Calculated properties

1. amorphous SiO2 with 4.1 OH per nm², reaction O-H* + O-Al(OMe)2* → (O)2Al(OMe)* + MeOH (later ligand exchange; following O-H* + Al(OMe)3 → O-Al(OMe)2* + MeOH; the grafted Al is bonded to one O and one OH of the surface), 1.45 nm² cell: rev-vdW-DF2//r2SCAN+rVV10 (remark: not checked against measurements; one patch of a glass that a learned potential made) reaction energy ΔE with the products at infinite separation 1.53 eV, reaction energy to the infinitely separated products, at the most favorable site found 1.27 eV, energy of reaction to the adsorbed products, without desorption -0.11 eV, desorption energy of the gaseous byproduct 1.64 eV
2. RuHCl(CO)3* + H* → RuCl(CO)3* + H2* on RuAl(110) (Al/Ru termination): RPBE//rev-vdW-DF2 (remark: this method puts whole depositions too far uphill) reaction energy for separately adsorbed reactants and products -0.07 eV
3. reaction NH* + O* → OH* + N* on Si-terminated CoSi2(111) precovered with 9.9 N per nm², cell cross-section 1.12 nm^2: rev-vdW-DF2 (remark: not checked against measurements; the surface itself rearranges; the layer rearranges into a higher form than its reference, and a lower one may exist; an adsorbed state may be short-lived; may include a further rebuilding of the surface) reaction energy for separately adsorbed reactants and products -0.36 eV
4. surface reaction H2O2(ads) → 2 OH(ads) on Ir(111) with 1.9 preadsorbed Cp ligands per nm², cell cross-section 1.61 nm^2: r2SCAN+rVV10//rev-vdW-DF2 (remark: not checked against measurements; the layer has a lower arrangement that the search missed) reaction energy for separately adsorbed reactants and products -2.74 eV